r²SCAN run on MoNi6Al intermetallic in P4/mmm, neutral missing molybdenum atom, 32-atom supercell, referenced to the pure elements finished: formation energy = 0.91 eV
r²SCAN run on V4NiGa intermetallic in Cmmm, (100) surface plane, thickness t = 9.8 Å finished: work function φ = 4.54 eV